First-principles data

G0W0@r²SCAN, before the exciton run on monoclinic lutetia (C2/m, monoclinic) finished: theoretical band gap by G0W0, before the exciton = 6.34 eV